DFT results

Q: What does r2SCAN give for a (013)-oriented surface of strontium aluminum silicide (Sr3Al2Si2) (Immm) (outermost layer Sr, subsurface Al)?
A: The surface energy γ is 0.87 J/m^2.

Task: estimate the r2SCAN result for intermetallic Ho5Mg24(100) surface (I-43m) (outermost layer 2 Mg, subsurface 2 Ho).
Answer: surface energy γ 0.99 J/m^2

Q: What does r2SCAN give for a (110)-oriented surface of hafnium silicide (Hf3Si) (Pm-3m) (outermost layer a half layer of Hf, subsurface HfSi)?
A: The surface energy γ is 1.97 J/m^2.

Q: What does r2SCAN give for a (201)-oriented surface of yttrium copper selenide (YCuSe2) (C2/m) (outermost layer CuSe, subsurface Y)?
A: The surface energy γ is 0.35 J/m^2.